Calculated properties

Within r2SCAN on HSE06 geometries, the (Si_La + F_O) complex in hexagonal lanthanum oxide [#164] (charge +1, spin 1/2, on the O site with 6 La at a mean 2.73 Å, about C1 symmetry) (remark: this charge is never the stable one; the cell is far too small for this state) is found to have a total fluorine spin population of 0.00 electrons, a total lanthanum spin population of 0.57 electrons, a total oxygen spin population of 0.42 electrons and a total silicon spin population of 0.00 electrons.

An In atom (bonded to 4 O at 2.02 to 2.10 Å) in amorphous In-Ga mixed oxide with a molar In-to-Ga ratio of 1:2 (defect-free, quenched sample 7) was studied in r2SCAN with semicore states (remark: such values missed their lab check, which had only other elements; a learned potential made the glass), where its ¹¹⁵In C_Q equals -310 MHz.

Within DD-PBE0 on HSE06 geometries, the (V_P + Se_P) complex in zinc-blende indium phosphide [#216] (charge +1, spin 1/2, about C1 symmetry, nucleus: P with 4 In at 2.55 to 2.56 Å, 2.55 Å from the atom with the most spin) (remark: this charge is never the stable one; the isotropic part lacks core polarization) is found to have an isotropic component of the phosphorus-31 hyperfine tensor of 123 MHz and a ³¹P anisotropic hyperfine coupling constant b (A∥ = a + 2b) of 21.7 MHz.

the Σ35 (513)[11-2] symmetric tilt grain boundary in fcc Cu (pulled along its normal at 0 K with the lateral lattice held, 40-site bicrystal 4.4 Å across at its narrowest with boundaries 12 Å apart, 450 eV cutoff, strain counted from the clean bicrystal's length) was studied in r2SCAN (remark: not fully relaxed), where its largest void radius r_void to the nearest atomic center at ε = 27% equals 3.0 Å and its largest lateral slip between neighbouring atoms at 27% strain equals 2.4 Å.

Within RPBE//r2SCAN+rVV10, the etch step *Ti + *OH + HF(g) → *Ti-F + H2O(g) (HF turning OH into H2O, with its F going to Ti) on hydroxylated tetragonal SrTiO3(001), SrO-ended, with 3.3 OH that bridge two Sr and 3.3 lattice OH per nm² (1.21 nm² cell) (remark: not checked against measurements; the surface is metastable, as it has a lower form) is found to have a ΔE_rxn (separated reactants → separated products) of -0.55 eV.

The band of the Al-O stretch of OH bonded to two Al and Ru (one mode per cell) at the reacting site after the step Ru(chd)(CO)3 → Ru(chd)(CO)2* + CO (chd = 1,3-cyclohexadiene) on hydroxylated α-Al2O3(0001), with 15.3 bridging OH per nm² (1.4 nm² cell) was studied in rev-vdW-DF2 (remark: the product may have lower forms), where its bond length averaged over the stretching bonds equals 1.877 Å.

Within transition-state theory with Eckart tunneling on ωB97M-V//ωB97X-D3(BJ), the gas-phase protolysis SiHCl(CH3)2 + HCl → SiHCl2CH3 + CH4 (remark: this method missed its lab check on rates) is found to have a log10 of the ratio of reaction rate to collision rate at 100 °C in the high-pressure limit of -25.9, a log10 of the ratio of reaction rate to collision rate at 200 °C in the high-pressure limit of -21.3, a log10 of the ratio of reaction rate to collision rate at 300 °C in the high-pressure limit of -18.3 and a log10 of the ratio of reaction rate to collision rate at 400 °C in the high-pressure limit of -16.2.

the dissociation of adsorbed Al(N(CH₃)₂)2 into adsorbed Al(N(CH₃)₂) and N(CH₃)₂ on Al/Ru-terminated RuAl(110) was studied in optB88-vdW//rev-vdW-DF2 (remark: the same calculation in rev-vdW-DF2 missed its lab check), where its barrier height from the adsorbed reactant to the transition state equals 0.54 eV.

The (V_Ge + S_Ge) complex in diamond-cubic germanium (at the measured lattice, charge -1, spin 1/2, about Cs symmetry, nucleus: Ge with 4 Ge at 2.45 to 2.46 Å, 4.33 Å from the atom with the most spin, mean of 2 alike) was studied in PBEsol on HSE06 geometries (remark: probably depends on the cell's size; sensitive to the k-mesh; the isotropic part lacks core polarization), where its ⁷³Ge Fermi contact hyperfine interaction equals -3.63 MHz and its uniaxial part (A∥ − A_iso)/2 of the Ge-73 hyperfine tensor equals -0.91 MHz.

Kᵢ in cubic cadmium telluride (with the pure elements as reservoirs) was studied in rev-vdW-DF2 with HSE06 band edges (remark: a lower state may be missing; not checked against measurements), where its formation energy with the Fermi level at midgap equals -0.59 eV and its most stable charge state with the Fermi level at midgap equals 1 e.

low-density a-InGaZnO₄ (4.75 g/cm³) with interstitial H (168-atom sample no. 7) was studied in HSE06 + transition-state theory with r2SCAN prefactors (remark: a learned potential made the glass; the activation energy is too high, to judge by measurements), where its log10 D (cm²/s) at 100 °C, q = +1 equals -19.5, its log10 D (cm²/s) at 200 °C, q = +1 equals -15.8, its log10 D (cm²/s) at 300 °C, q = +1 equals -13.4 and its log10 D (cm²/s) at 400 °C, q = +1 equals -11.7.

the gas-phase protolysis SiBr4 + CH3CH2OH → SiBr3OCH2CH3 + HBr was studied in PW6B95-D3(BJ)//ωB97X-D3(BJ) (remark: the same calculation in ωB97M-V missed its lab check on activation energies; part of the path wasn't followed, so the barrier may be higher), where its 298 K activation enthalpy for the singlet channel measured from the separated-reactant asymptote equals 50.2 kJ/mol.

Within r2SCAN, a self-supporting film (orientation (110), thickness 1.14 nm) of tungsten disilicide (WSi₂) [#139] (5 atomic layers, with 5.6 F atoms/nm² adsorbed in an ordered layer on the top face) (remark: magnetic here, unlike the bulk, perhaps spuriously; functionals differ widely on its moments) is found to have a maximum atomic magnetic moment of 0.14 μ_B, a minimum atomic magnetic moment m_min (negative when opposite to the largest moment) of 0.00 μ_B and a summed site magnetic moments Σm_i per 16-atom cell of 0.21 μ_B.

a Ge dangling bond (backed by two Si and one Ge) with added OH near the interface of SiO2 on relaxed Si0.25Ge0.75(001) (1.4 Å into the Si0.25Ge0.75 from interface 1) was studied in r2SCAN (remark: one site in one model; shallow levels aren't counted; a lower structure may be missing; its depth differs with its charge), where its lowest-energy charge state over the entire Si₀.₂₅Ge₀.₇₅ bandgap equals 0.00 e.

Within rev-vdW-DF2//r2SCAN+rVV10, the ligand transfer F* + Al(NMe2)3 → NMe2* + AlF(NMe2)2, which hands NMe2 to a top Li atom (originally bonded to 5 F) on (100) surface of LiF (1.18 nm² cell) (remark: not checked against measurements; a surface atom is also pulled from its site) is found to have a reaction energy from the separated reactants to the adsorbed products, before desorption of 0.84 eV.

Within r2SCAN, the (Cuᵢ + Ba_Hf) complex in m-hafnium oxide (in its lowest form at each charge) (remark: not checked against measurements) is found to have a relaxation volume in charge state -3 with the Fermi level at the valence band maximum of 32.8 Å^3, a defect relaxation volume in charge state -3 at E_F = E_CBM of 30.2 Å^3, a dΔE_f/dε for (001) in-plane biaxial strain (positive in tension), q = -3, ε_F = 0 at the VBM of -662 meV/% and a strain sensitivity of the charged-state formation energy at the VBM, q = -3, uniaxial tensile stress along [100], signed per unit tensile strain of -374 meV/%.

The (Si_Hf + F_O) complex in hafnium silicate (HfSiO₄) [#141] (in its lowest form at each charge) was studied in DD-r2SCAN (remark: not checked against measurements), where its defect relaxation volume for q = 0 equals 2.1 Å^3.

a tetragonal P4mm BaTiO₃(001) ferroelectric capacitor with Pt(001) electrodes under short-circuit boundary conditions (17 cation planes thick, ending in BaO, fcc Pt strained to fit the film, abrupt single-domain model, with Sr in place of all the outermost cations at its top interface, polarized toward the top interface) was studied in TASK on r2SCAN+rVV10 geometries (remark: not checked against measurements), where its electron barrier shift ΔΦ_e at the upper interface (nonstoichiometric minus stoichiometric) equals -0.52 eV.

Within HSE06, W_Ge in rutile germanium dioxide [#136] is found to have an emission linewidth at room temperature for electron capture by the +2 charge state of 0.67 eV.

Within PW6B95-D3(BJ)//ωB97X-D3(BJ), the gas-phase protolysis Cu(dmap)2 + HCOOH → Cu(HCOO)(dmap) + Hdmap (Hdmap: 1-dimethylamino-2-propanol, dmap: 1-dimethylamino-2-propoxide) (remark: the same calculation in ωB97M-V missed its lab check on transition metals' reaction enthalpies) is found to have a Δ_rH(298 K) of 6.2 kJ/mol.

Within r2SCAN molecular dynamics, the recoil ejection of SiCl from the surface of β-phase Si₃N₄(0001) with Cl at 6.0 per nm² and NH at 6.0 per nm² (kick along the outward normal to the group SiCl as a whole, which has 3 Si-N bonds to the surface and whose Si lies 1.80 Å below the highest atom, 1.50 nm² cell at 0 K, one trajectory after a recoil of 33.22 eV) is found to have a potential energy change at 5.39 fs of 2.33 eV, a potential energy change at 10.87 fs of 5.91 eV, a potential energy change at 16.49 fs of 8.95 eV, a potential energy change at 23.2 fs of 11.00 eV, a potential energy change at 29.08 fs of 12.52 eV and a potential energy change at 36.12 fs of 13.84 eV.

Within HSE06, the (Kᵢ + C_O) complex in quartz (silica) [#154] (net spin 0 μB at charge +3 and 1 μB at charge +2) (remark: it has rearranged away from the named sites; the same atoms are lower as another defect; the pair isn't bound at some charges; an unsure charge correction) is found to have a (2+/3+) triple donor level above the valence band of 0.93 eV and a (2+/3+) triple donor level below the conduction band of 6.89 eV.

Within HSE06 on r2SCAN geometries, a Ga atom (with a share of the trapped electrons; neighbours O at 1.86, 1.91 and 1.98 Å; nearest metal Ga at 2.38 Å; 5.47 Å from the defect) at interstitial H (charge -1; as a hydroxyl; nearest metals Ga at 2.6 Å, Ga at 2.6 Å, Ga at 2.8 Å, Ga at 2.8 Å and In at 3.0 Å) in amorphous In-Ga mixed oxide with a molar In-to-Ga ratio of 1:5 (remark: such values missed their lab check; a learned potential made the glass; the structure isn't a minimum in HSE06; metals trap two of the electrons, and in HSE06 such forms are almost never as stable as charge +1; includes a lasting rearrangement of the glass) is found to have a gallium-71 quadrupolar coupling C_Q of 22.9 MHz and an asymmetry parameter η of the electric field gradient tensor of 0.51.

the SiH₃N(CH₃)₂/CoSi(100) adsorption system (Co/Si-terminated, 3.4 CH₂CHCH₂/nm² preadsorbed) (1.17 nm² cell) was studied in r2SCAN+rVV10//rev-vdW-DF2 (remark: the same calculation in rev-vdW-DF2 missed its lab check on clean surfaces; an adsorbed state may be short-lived; it may split as it lands; the slab's lower magnetic state isn't used), where its adsorption energy, with more negative values meaning stronger binding equals -1.12 eV and its adsorption energy difference from the bare surface (positive if weaker) equals 1.23 eV.